Relaxed structures from a DFT study of interstitial Cu near the interface of amorphous Al2O3 on amorphous InGaZn4O7

They can include metastable forms and reference structures, such as a clean host or a free molecule. Learned potentials proposed many of the starting structures, and made any amorphous part.

A periodic cell (Al52CuGa11In11O155Zn44, charge +1), relaxed in r2SCAN:
274
Lattice="11 0 0 0 11 0 0 0 25.5228" pbc="T T T"
O 2.188 0.328 0.003
Al 3.631 1.358 0.05
Zn 3.592 4.411 0.039
Zn 0.566 1.341 0.189
O 5.543 3.912 0.162
O 8.565 7.748 0.168
Al 10.694 4.586 0.354
Zn 2.261 6.964 0.36
Zn 10.523 7.903 0.428
Zn 5.098 8.633 0.374
Ga 6.654 0.501 0.514
In 7.561 5.81 0.65
O 7.012 9.73 0.583
O 3.217 8.841 0.785
Zn 8.62 2.31 1.415
O 2.996 5.604 1.438
O 6.014 7.194 1.43
O 3.97 1.866 1.711
O 10.427 1.561 1.818
O 6.88 1.362 2.123
O 7.766 3.989 2.056
O 10.856 4.473 2.145
O 0.876 7.602 2.096
In 7.748 8.444 2.117
In 5.713 3.197 2.264
Zn 4.463 6.521 2.383
Zn 1.36 5.699 2.578
O 8.708 6.601 2.574
Zn 2.373 8.886 2.61
Zn 10.687 10.891 2.752
Ga 3.059 0.95 3.049
O 9.541 9.35 2.955
O 1.667 10.674 3.023
Zn 0.328 2.772 3.164
O 4.858 4.869 3.312
Zn 10.474 7.658 3.513
In 8.941 4.812 3.64
O 3.793 7.905 3.629
O 6.954 9.577 3.652
O 2.152 2.411 3.81
Zn 6.293 0.627 3.854
O 4.386 10.976 3.856
O 5.497 2.517 4.367
Zn 5.283 8.93 4.44
O 1.942 5.453 4.451
Ga 8.649 10.004 4.6
O 10.191 3.355 4.707
In 3.424 3.828 4.651
O 10.282 0.16 4.77
Zn 5.739 5.719 4.817
O 0.92 8.384 4.857
O 9.946 6.307 5.054
Zn 2.596 7.29 5.069
Zn 1.057 10.342 5.052
O 7.678 0.444 5.334
O 7.562 4.998 5.278
O 6.333 7.352 5.564
Zn 4.256 0.433 5.749
In 0.368 4.813 5.752
O 8.896 8.636 5.827
Zn 9.422 1.569 5.895
Ga 8.113 6.846 5.917
O 4.63 4.649 6.091
O 2.383 0.174 6.195
In 6.435 3.22 6.169
O 5.115 9.716 6.221
In 10.749 7.952 6.585
O 1.807 3.544 6.654
O 3.224 7.714 6.844
Zn 6.676 10.787 6.88
O 5.379 1.435 7.027
Zn 1.485 1.617 7.012
O 8.185 2.456 7.141
Zn 5.264 8.068 7.2
O 0.545 6.148 7.437
Zn 2.708 9.566 7.452
O 10.673 1.443 7.595
O 0.731 9.372 7.661
O 8.671 6.838 7.757
Zn 4.638 5.075 7.977
O 6.209 4.002 8.212
Zn 2.303 6.772 8.237
Zn 4.204 1.21 8.546
Zn 9.678 2.843 8.538
Ga 1.941 3.811 8.511
O 5.566 6.727 8.541
O 6.866 9.726 8.463
Zn 10.987 10.827 8.659
Zn 6.974 2.316 8.767
Zn 7.264 5.59 8.834
O 2.526 2.098 8.888
Zn 10.199 5.704 8.936
O 3.779 10.328 8.895
O 3.082 5.091 9.134
In 8.33 8.447 9.162
O 0.344 3.977 9.38
O 8.745 4.438 9.351
O 9.463 10.106 9.762
O 5.67 1.373 9.941
O 2.418 7.667 9.89
Zn 5.688 10.289 9.916
O 8.515 1.99 10.088
O 10.396 7.123 10.257
O 1.111 10.975 10.279
Zn 5.408 7.123 10.418
O 7.465 7.099 10.5
In 2.819 9.598 10.673
Ga 8.453 0.316 10.815
In 2.127 1.676 10.977
Ga 1.062 7.235 11.029
O 4.825 8.88 11.017
Ga 8.378 3.651 11.102
Zn 3.404 5.08 11.249
Zn 0.344 4.354 11.333
Ga 5.382 2.467 11.396
O 6.563 3.902 11.36
Zn 10.762 9.968 11.399
O 3.669 3.154 11.508
O 7.113 10.293 11.536
O 3.446 0.273 11.848
O 9.56 4.901 11.836
Zn 8.961 6.958 11.775
O 1.615 5.716 12.024
O 4.866 6.114 12.021
O 1.208 8.807 11.982
O 0.664 2.62 12.137
O 9.634 0.345 12.274
Zn 5.912 8.861 12.492
O 9.52 8.633 12.699
Zn 6.47 5.282 12.809
O 8.424 2.608 12.882
O 5.607 1.615 13.131
Ga 10.153 1.981 13.147
Zn 8.333 10.011 13.223
Al 4.097 0.533 13.437
O 8.018 6.242 13.595
Zn 0.19 8.544 13.676
Zn 9.629 5.206 13.781
O 2.82 7.478 13.852
Al 1.849 6.013 13.986
Cu 4.546 6.391 13.969
Ga 7.112 2.353 14.143
Zn 1.558 2.641 14.14
Zn 4.32 3.256 14.096
O 2.677 4.395 14.199
O 0.114 6.62 14.194
O 6.478 8.408 14.188
O 3.198 1.655 14.349
O 4.318 9.968 14.307
O 0.209 1.181 14.368
O 10.499 3.669 14.409
O 6.233 4.014 14.369
O 7.269 10.77 14.63
O 1.33 9.639 14.835
Al 2.933 8.866 14.879
Al 7.663 7.316 14.975
Al 5.862 9.821 15.291
Al 0.406 10.974 15.55
O 7.847 1.939 15.812
O 4.347 5.749 15.863
O 1.732 5.965 15.938
O 9.153 7.761 15.876
O 9.727 10.397 15.936
Al 0.096 6.734 16.027
Al 8.184 0.241 16.052
Al 10.753 3.762 16.13
Al 2.89 4.457 16.109
Al 5.935 4.777 16.059
O 1.485 3.229 16.25
O 4.591 3.302 16.176
O 6.811 6.411 16.201
O 5.366 0.188 16.564
O 10.099 5.391 16.602
O 3.249 8.367 16.551
O 6.503 8.965 16.718
O 7.407 4.191 17.021
Al 9.771 8.968 16.995
O 0.889 0.529 17.067
Al 4.846 1.818 17.11
O 0.378 8.21 17.053
O 9.864 2.856 17.285
Al 3.544 6.539 17.373
Al 1.62 1.984 17.534
Al 7.968 2.561 17.578
Al 8.583 5.373 17.583
O 7.771 0.079 17.774
Al 6.458 7.484 17.78
Al 1.971 8.668 17.796
O 3.296 1.535 17.928
O 3.09 4.784 17.867
Al 6.119 10.285 18.014
O 6.171 2.361 18.211
O 5.073 6.516 18.36
O 7.811 6.631 18.565
O 2.471 7.226 18.616
O 9.494 9.45 18.678
O 2.258 10.044 18.82
O 1.125 2.965 18.912
Al 10.22 3.09 19.131
O 9.199 4.598 19.126
O 5.936 8.821 19.053
O 8.786 1.943 19.161
O 5.121 0.162 19.344
Al 8.969 0.176 19.281
Al 3.359 0.355 19.254
Al 2.532 4.218 19.433
Al 5.755 3.121 19.732
Al 5.215 5.955 20.047
O 3.952 3.14 20.073
O 6.478 4.715 20.055
O 1.165 5.307 20.056
O 0.747 8.42 20.14
Al 10.02 8.52 20.074
Al 8.197 5.643 20.174
O 10.696 0.27 20.261
Al 2.048 6.98 20.325
Al 1.208 10.149 20.415
O 9.347 7.014 20.477
O 3.593 5.611 20.61
Al 5.037 8.669 20.575
O 7.763 10.806 20.569
O 2.462 0.434 20.785
Al 6.122 0.376 20.907
O 10.577 3.039 20.954
O 3.308 8.365 20.98
O 5.899 2.1 21.16
O 5.867 7.18 21.168
Al 0.618 4.373 21.422
Al 10.765 1.437 21.684
O 9.549 9.207 21.657
O 5.3 10.001 21.671
Al 4.226 2.666 21.838
O 2.236 3.759 22.049
O 8.392 5.562 22.04
O 1.847 6.645 22.135
Al 9.045 7.308 22.203
Al 8.416 10.487 22.24
O 0.968 10.081 22.36
O 9.249 1.135 22.527
Al 3.311 5.358 22.502
Al 2.365 0.331 22.583
O 3.966 1.169 22.769
O 4.73 4.11 22.803
Al 2.978 8.089 22.752
O 1.085 1.627 22.949
O 6.843 0.342 22.984
O 10.821 4.816 22.962
O 7.641 7.963 22.994
O 4.224 6.854 23.149
Al 5.986 7.236 23.072
Al 8.986 4.581 23.341
O 10.45 7.502 23.288
O 7.573 3.391 23.393
Al 10.63 9.323 23.378
Al 5.073 10.578 23.396
O 3.267 9.862 23.498
Al 7.911 1.672 23.551
Al 0.836 6.363 23.66
Al 1.667 3.279 23.784
O 8.973 9.957 23.908
Al 6.057 4.231 23.984
O 2.302 5.107 24.088
O 5.766 8.88 24.096
O 6.544 5.898 24.198
O 1.948 7.876 24.228
Al 7.708 8.894 24.559
O 3.043 2.751 24.768
Al 2.131 9.58 25.02
O 5.058 0.422 25.088
O 0.414 3.172 25.113
O 9.09 4.737 25.125
O 0.307 9.549 25.096
O 8.021 1.48 25.277
O 0.358 6.151 25.432

A periodic cell (Al52CuGa11In11O155Zn44, charge +1), relaxed in r2SCAN:
274
Lattice="11 0 0 0 11 0 0 0 25.5228" pbc="T T T"
O 2.189 0.328 0.003
Zn 3.586 4.404 0.043
Al 3.633 1.358 0.052
Zn 0.566 1.334 0.212
O 5.54 3.909 0.166
O 8.566 7.751 0.169
Al 10.695 4.581 0.353
Zn 2.257 6.974 0.38
Zn 10.523 7.902 0.43
Zn 5.098 8.638 0.384
Ga 6.654 0.503 0.515
O 7.011 9.732 0.588
In 7.565 5.813 0.656
O 3.216 8.845 0.793
Zn 8.627 2.312 1.419
O 3.003 5.602 1.441
O 6.022 7.196 1.429
O 3.969 1.879 1.709
O 10.429 1.56 1.836
O 6.885 1.37 2.123
O 7.767 3.989 2.064
O 10.859 4.476 2.144
O 0.881 7.605 2.081
In 7.753 8.45 2.125
In 5.71 3.199 2.275
Zn 4.473 6.519 2.382
Zn 1.363 5.701 2.578
O 8.719 6.607 2.567
Zn 2.368 8.897 2.633
Zn 10.716 10.898 2.799
O 9.543 9.362 2.969
O 1.678 10.683 3.043
Ga 3.06 0.955 3.05
Zn 0.34 2.782 3.167
O 4.885 4.88 3.33
Zn 10.489 7.673 3.509
In 8.951 4.823 3.638
O 3.805 7.905 3.623
O 6.958 9.566 3.673
Zn 6.33 0.605 3.838
O 2.167 2.433 3.804
O 4.417 10.975 3.809
O 5.474 2.5 4.394
O 1.952 5.464 4.446
Zn 5.254 8.966 4.452
Ga 8.661 10.005 4.62
O 10.206 3.374 4.707
In 3.433 3.849 4.658
O 10.293 0.164 4.798
Zn 5.739 5.773 4.839
O 0.95 8.385 4.822
O 9.959 6.321 5.052
Zn 2.622 7.29 5.073
Zn 1.06 10.341 5.173
O 7.565 5.026 5.268
O 7.671 0.428 5.361
O 6.36 7.394 5.602
Zn 4.332 0.58 5.671
In 0.38 4.834 5.751
O 8.93 8.649 5.849
Zn 9.439 1.581 5.899
Ga 8.14 6.863 5.927
O 2.472 0.282 6.146
O 4.647 4.671 6.095
In 6.46 3.257 6.163
O 5.015 9.764 6.223
In 10.795 7.974 6.573
O 1.839 3.596 6.66
O 3.283 7.704 6.833
Zn 6.638 10.776 6.897
Zn 1.524 1.664 6.989
O 5.433 1.463 7.051
O 8.214 2.491 7.119
Zn 5.37 8.137 7.26
Zn 2.907 9.621 7.326
O 0.577 6.183 7.433
O 0.838 9.506 7.447
O 10.717 1.496 7.577
O 8.699 6.851 7.758
Zn 4.669 5.11 7.977
O 6.24 4.031 8.206
Zn 2.353 6.803 8.224
O 6.747 9.581 8.412
Zn 9.703 2.88 8.515
Ga 1.975 3.842 8.518
Zn 4.234 1.207 8.551
O 5.568 6.742 8.582
Zn 0.054 10.839 8.588
Zn 6.984 2.325 8.741
Zn 7.288 5.612 8.834
O 2.566 2.127 8.884
Zn 10.227 5.734 8.918
O 3.856 10.32 8.906
O 3.116 5.122 9.151
In 8.341 8.478 9.154
O 8.787 4.47 9.338
O 0.388 4.015 9.399
O 9.511 10.131 9.649
O 5.681 1.405 9.927
O 2.368 7.699 9.873
O 8.548 2.038 10.041
Zn 5.695 10.254 10.022
O 10.401 7.152 10.243
O 1.141 10.981 10.227
Zn 5.525 7.262 10.433
O 7.504 7.067 10.458
In 2.805 9.62 10.621
Ga 8.547 0.363 10.765
In 2.137 1.7 10.953
Ga 1.047 7.264 11.04
Ga 8.412 3.671 11.073
Zn 3.435 5.115 11.212
O 4.748 8.857 11.175
O 6.59 3.926 11.347
Zn 0.371 4.383 11.347
O 7.166 10.356 11.322
Ga 5.4 2.489 11.373
Zn 10.768 9.976 11.358
O 3.696 3.195 11.522
Zn 8.97 6.953 11.749
O 3.439 0.29 11.816
O 9.579 4.927 11.836
O 1.651 5.762 12.041
O 1.18 8.82 12.014
O 0.711 2.65 12.145
O 4.886 6.154 12.11
O 9.738 0.391 12.163
O 9.403 8.659 12.641
Zn 6.545 5.25 12.802
O 8.453 2.622 12.866
Zn 4.823 8.183 12.944
Zn 7.814 9.678 13.017
O 5.608 1.613 13.106
Ga 10.174 1.947 13.09
Al 4.097 0.529 13.397
O 8.016 6.245 13.613
Zn 0.02 8.618 13.663
Zn 9.634 5.229 13.786
O 2.942 7.527 13.841
Cu 4.503 6.042 14.037
Al 1.861 6.059 13.969
Ga 7.136 2.312 14.11
Zn 1.556 2.66 14.123
Zn 4.332 3.221 14.08
O 6.43 8.416 14.104
O 2.706 4.431 14.199
O 0.139 6.691 14.189
O 3.188 1.644 14.317
O 4.253 9.945 14.3
O 0.182 1.223 14.395
O 10.558 3.729 14.392
O 6.259 3.983 14.371
O 7.221 10.758 14.583
O 1.248 9.628 14.83
Al 2.846 8.899 14.94
Al 7.603 7.328 14.972
Al 5.835 9.819 15.263
Al 0.362 10.991 15.551
O 7.853 1.913 15.79
O 4.343 5.701 15.918
O 1.757 5.996 15.916
O 9.101 7.772 15.863
O 9.71 10.39 15.941
Al 8.159 0.205 15.997
Al 0.111 6.742 16.02
Al 10.764 3.768 16.116
Al 2.893 4.439 16.119
Al 5.955 4.734 16.071
O 1.495 3.228 16.244
O 4.59 3.274 16.165
O 6.763 6.395 16.183
O 5.334 0.166 16.548
O 10.12 5.402 16.603
O 3.197 8.371 16.577
O 6.463 8.938 16.685
O 7.431 4.177 17.015
Al 9.739 8.958 16.99
O 0.89 0.524 17.06
Al 4.84 1.796 17.108
O 0.347 8.199 17.066
O 9.869 2.87 17.272
Al 3.519 6.521 17.397
Al 1.617 1.979 17.531
Al 7.978 2.532 17.549
Al 8.613 5.35 17.593
O 7.752 0.054 17.739
Al 6.443 7.46 17.767
Al 1.926 8.653 17.84
O 3.291 1.527 17.929
O 3.064 4.769 17.877
Al 6.104 10.264 17.992
O 6.171 2.351 18.194
O 5.054 6.509 18.373
O 7.807 6.61 18.542
O 2.447 7.205 18.63
O 9.478 9.441 18.675
O 2.245 10.043 18.83
O 1.119 2.953 18.912
O 5.938 8.806 19.04
O 8.789 1.923 19.128
Al 10.22 3.077 19.126
O 9.207 4.589 19.139
O 5.115 0.148 19.331
Al 8.956 0.158 19.262
Al 3.352 0.349 19.257
Al 2.523 4.204 19.451
Al 5.757 3.108 19.719
O 6.475 4.705 20.048
O 3.954 3.129 20.071
O 1.154 5.295 20.066
Al 5.208 5.941 20.056
O 0.74 8.417 20.127
Al 10.011 8.519 20.073
Al 8.19 5.636 20.174
O 10.689 0.26 20.258
Al 2.04 6.965 20.339
Al 1.2 10.148 20.422
O 9.325 7.017 20.471
O 3.584 5.598 20.615
Al 5.038 8.657 20.569
O 7.76 10.799 20.561
O 2.459 0.432 20.788
Al 6.119 0.363 20.895
O 10.569 3.024 20.95
O 3.309 8.352 20.979
O 5.903 2.088 21.147
O 5.867 7.169 21.166
Al 0.605 4.359 21.429
Al 10.761 1.425 21.683
O 9.546 9.202 21.656
O 5.301 9.99 21.664
Al 4.236 2.656 21.837
O 2.228 3.752 22.046
O 8.392 5.555 22.038
O 1.845 6.642 22.141
Al 9.041 7.304 22.202
Al 8.412 10.482 22.236
O 0.965 10.075 22.356
O 9.244 1.128 22.524
Al 3.307 5.347 22.508
Al 2.365 0.326 22.585
O 3.972 1.16 22.763
O 4.732 4.101 22.801
Al 2.981 8.082 22.756
O 1.083 1.619 22.947
O 6.841 0.335 22.982
O 10.813 4.807 22.967
O 7.639 7.96 22.995
O 4.225 6.844 23.148
Al 5.986 7.23 23.076
Al 8.978 4.578 23.345
O 10.45 7.497 23.283
O 7.569 3.384 23.394
Al 10.627 9.318 23.38
Al 5.075 10.573 23.394
O 3.266 9.857 23.497
Al 7.91 1.665 23.553
Al 0.836 6.358 23.666
Al 1.664 3.268 23.785
O 8.97 9.953 23.906
Al 6.054 4.226 23.991
O 2.297 5.096 24.087
O 5.764 8.876 24.099
O 6.548 5.891 24.198
O 1.952 7.87 24.234
Al 7.706 8.893 24.561
O 3.048 2.745 24.759
Al 2.132 9.577 25.025
O 5.059 0.422 25.087
O 0.416 3.163 25.118
O 9.088 4.731 25.128
O 0.308 9.546 25.091
O 8.024 1.479 25.279
O 0.356 6.146 25.431

A periodic cell (Al52CuGa11In11O155Zn44, charge +2, net moment 1 μB), relaxed in r2SCAN:
274
Lattice="11 0 0 0 11 0 0 0 25.5228" pbc="T T T"
O 2.196 0.323 0.015
Al 3.638 1.356 0.049
Zn 3.591 4.395 0.05
Zn 0.572 1.333 0.203
O 5.542 3.899 0.164
O 8.573 7.748 0.177
Al 10.699 4.579 0.362
Zn 2.275 6.954 0.36
Zn 10.531 7.899 0.438
Zn 5.105 8.636 0.39
Ga 6.66 0.499 0.518
O 7.017 9.729 0.593
In 7.571 5.814 0.657
O 3.221 8.832 0.79
Zn 8.629 2.317 1.404
O 3.006 5.598 1.446
O 6.029 7.196 1.437
O 3.975 1.884 1.705
O 10.432 1.568 1.829
O 6.891 1.369 2.123
O 7.776 3.993 2.062
O 0.88 7.607 2.098
In 7.756 8.448 2.131
O 10.862 4.476 2.154
In 5.724 3.201 2.264
Zn 4.475 6.522 2.38
Zn 1.364 5.706 2.578
O 8.726 6.611 2.584
Zn 2.377 8.888 2.616
Zn 10.692 10.899 2.761
Ga 3.068 0.961 3.037
O 9.548 9.359 2.978
O 1.677 10.686 3.02
Zn 0.341 2.78 3.172
O 4.895 4.881 3.321
Zn 10.491 7.67 3.519
In 8.959 4.822 3.639
O 3.807 7.908 3.627
O 6.965 9.575 3.676
Zn 6.326 0.615 3.841
O 2.168 2.421 3.818
O 4.406 10.98 3.826
O 5.487 2.505 4.381
Zn 5.264 8.968 4.44
O 1.957 5.467 4.451
In 3.445 3.852 4.633
Ga 8.668 10.011 4.623
O 10.214 3.378 4.72
O 10.302 0.174 4.784
Zn 5.757 5.768 4.826
O 0.964 8.414 4.849
Zn 1.1 10.378 5.043
O 9.965 6.339 5.067
Zn 2.629 7.292 5.077
O 7.577 5.023 5.274
O 7.68 0.438 5.36
O 6.373 7.391 5.591
Zn 4.301 0.542 5.693
In 0.387 4.843 5.757
Zn 9.438 1.583 5.891
Ga 8.155 6.87 5.921
O 8.936 8.668 5.875
In 6.458 3.254 6.147
O 4.645 4.674 6.08
O 2.431 0.238 6.172
O 5.031 9.751 6.223
In 10.813 8.007 6.583
O 1.827 3.584 6.68
O 3.277 7.694 6.849
Zn 6.644 10.771 6.88
O 5.417 1.457 7.045
Zn 1.5 1.66 6.974
O 8.212 2.492 7.12
Zn 5.337 8.107 7.221
O 0.575 6.189 7.442
Zn 2.855 9.6 7.357
O 10.706 1.467 7.594
O 0.855 9.387 7.667
O 8.675 6.846 7.77
Zn 4.642 5.091 7.961
O 6.224 4.022 8.194
Zn 2.328 6.817 8.251
O 6.768 9.623 8.428
Zn 4.215 1.221 8.539
Zn 9.701 2.881 8.502
Ga 1.966 3.837 8.53
O 5.566 6.725 8.554
Zn 0.05 10.835 8.62
Zn 6.972 2.321 8.719
Zn 7.281 5.601 8.785
O 2.555 2.127 8.922
Zn 10.224 5.746 8.909
O 3.823 10.338 8.912
In 8.325 8.468 9.149
O 3.115 5.112 9.172
O 8.779 4.479 9.326
O 0.37 4.012 9.396
O 9.492 10.125 9.688
O 5.672 1.423 9.929
O 2.438 7.653 9.939
O 8.544 2.047 10.04
Zn 5.698 10.296 9.98
O 1.106 0.001 10.297
O 10.411 7.15 10.255
Zn 5.48 7.224 10.385
O 7.473 7.08 10.488
In 2.779 9.631 10.621
Ga 8.496 0.367 10.723
In 2.144 1.708 10.984
Ga 8.401 3.691 11.045
Ga 1.056 7.255 11.05
O 4.764 8.87 11.079
Zn 3.423 5.14 11.236
O 6.575 3.948 11.327
Zn 0.345 4.37 11.333
Ga 5.392 2.502 11.376
Zn 10.749 9.986 11.392
O 7.125 10.38 11.377
O 3.698 3.217 11.578
Zn 8.976 6.974 11.743
O 3.467 0.292 11.829
O 9.56 4.941 11.831
O 1.199 8.815 12.024
O 1.625 5.735 12.056
O 9.607 0.369 12.235
O 0.678 2.638 12.152
O 4.885 6.2 12.207
O 9.444 8.665 12.645
Zn 6.583 5.31 12.719
Zn 5.299 8.514 12.765
O 8.427 2.679 12.863
Zn 8.123 9.979 13.031
O 5.61 1.656 13.139
Ga 10.139 1.972 13.118
Al 4.109 0.528 13.422
O 8.014 6.267 13.625
Zn 0.058 8.586 13.669
Zn 9.614 5.204 13.779
O 2.918 7.403 13.907
Al 1.78 5.985 13.982
Ga 7.098 2.458 14.103
Zn 1.544 2.611 14.143
Zn 4.292 3.216 14.069
Cu 4.479 6.302 14.1
O 2.714 4.419 14.205
O 0.084 6.665 14.173
O 6.169 4.123 14.335
O 6.227 8.201 14.318
O 4.27 9.922 14.283
O 0.179 1.166 14.354
O 3.187 1.618 14.356
O 10.522 3.683 14.393
O 7.213 10.578 14.611
O 1.28 9.595 14.822
Al 2.873 8.856 14.919
Al 7.617 7.285 15.034
Al 5.804 9.738 15.346
Al 0.369 10.955 15.535
O 7.783 1.881 15.724
O 4.318 5.745 15.898
O 1.655 5.924 15.898
O 9.137 7.736 15.881
O 9.702 10.37 15.919
Al 8.138 0.18 15.972
Al 0.027 6.727 16.019
Al 10.73 3.733 16.125
Al 2.829 4.454 16.116
Al 5.938 4.71 16.114
O 1.473 3.197 16.232
O 4.612 3.283 16.169
O 6.799 6.341 16.253
O 5.332 0.12 16.572
O 10.058 5.356 16.585
O 3.218 8.345 16.569
O 6.557 8.929 16.758
O 0.892 0.49 17.042
O 7.415 4.104 17.012
Al 9.746 8.959 17
Al 4.833 1.778 17.103
O 0.35 8.188 17.06
O 9.843 2.792 17.258
Al 3.549 6.526 17.44
Al 1.608 1.948 17.526
Al 7.955 2.447 17.563
Al 8.56 5.313 17.594
O 7.767 0.132 17.729
Al 6.467 7.461 17.836
Al 1.929 8.648 17.833
O 3.286 1.513 17.92
O 3.066 4.775 17.861
Al 6.135 10.275 18.043
O 6.151 2.32 18.201
O 5.076 6.485 18.391
O 7.815 6.587 18.58
O 2.456 7.207 18.636
O 9.455 9.44 18.676
O 2.256 10.036 18.824
O 1.111 2.949 18.887
Al 10.213 3.061 19.13
O 9.211 4.571 19.126
O 5.93 8.801 19.069
O 8.777 1.929 19.174
Al 8.974 0.167 19.291
Al 3.36 0.343 19.264
O 5.122 0.146 19.355
Al 2.523 4.196 19.442
Al 5.755 3.091 19.727
O 3.947 3.124 20.063
O 6.484 4.683 20.054
O 1.163 5.286 20.061
Al 5.222 5.921 20.087
O 0.738 8.414 20.111
Al 10.008 8.508 20.071
Al 8.215 5.612 20.188
O 10.691 0.256 20.252
Al 2.039 6.96 20.345
Al 1.204 10.139 20.422
O 9.353 6.996 20.48
O 3.587 5.594 20.617
Al 5.028 8.648 20.595
O 7.751 10.787 20.558
O 2.456 0.429 20.787
Al 6.119 0.363 20.937
O 10.587 3.018 20.948
O 3.297 8.349 20.986
O 5.891 2.089 21.162
O 5.866 7.162 21.182
Al 0.615 4.356 21.431
Al 10.766 1.42 21.688
O 9.543 9.194 21.651
O 5.291 9.981 21.681
Al 4.218 2.659 21.843
O 8.396 5.547 22.045
O 2.239 3.743 22.051
O 1.84 6.633 22.143
Al 9.043 7.298 22.207
Al 8.413 10.472 22.235
O 0.962 10.071 22.352
O 9.243 1.12 22.515
Al 3.309 5.347 22.517
Al 2.363 0.322 22.588
O 3.966 1.157 22.768
O 4.733 4.105 22.801
Al 2.974 8.08 22.763
O 6.838 0.334 22.968
O 1.081 1.614 22.954
O 10.82 4.8 22.969
O 7.641 7.953 23.001
Al 5.986 7.228 23.09
O 4.221 6.846 23.156
O 10.449 7.494 23.29
O 7.573 3.38 23.396
Al 8.985 4.569 23.352
Al 10.629 9.315 23.386
Al 5.068 10.564 23.407
Al 7.911 1.661 23.547
O 3.26 9.854 23.504
Al 0.831 6.353 23.669
Al 1.664 3.268 23.791
O 8.971 9.951 23.904
Al 6.058 4.221 23.99
O 2.299 5.097 24.093
O 5.767 8.873 24.107
O 6.547 5.888 24.206
O 1.943 7.869 24.234
Al 7.712 8.887 24.567
O 3.049 2.743 24.76
Al 2.132 9.575 25.031
O 5.064 0.417 25.09
O 0.418 3.164 25.123
O 9.093 4.728 25.134
O 0.308 9.549 25.098
O 8.027 1.47 25.273
O 0.361 6.144 25.44
